Computed values

We ran r2SCAN+rVV10//rev-vdW-DF2 on the reaction MoBr2* + H* → MoBr* + HBr* on Si-terminated tetragonal MoSi2(112) (remark: the same calculation in rev-vdW-DF2 missed its lab check) and found that its activation energy relative to the separately adsorbed reactants is 2.15 eV.

We ran optB88-vdW//rev-vdW-DF2 on the surface step MoO₂Cl₂* + Si* → MoO₂Cl* + SiCl* on the (321) face of molybdenum (remark: the same calculation in rev-vdW-DF2 missed its lab check) and found that its activation energy relative to the separately adsorbed reactants is 1.15 eV.